Compound; Space group; Theory; Result
Hf2N2Se; P6_3/mmc, No. 194; TASK; reciprocal of the direction-averaged inverse hole effective mass 0.428 m0
NiCo3Fe2; P4mm, No. 99; hybrid DFT (HSE06); total magnetic moment per atom 2.0 μB per atom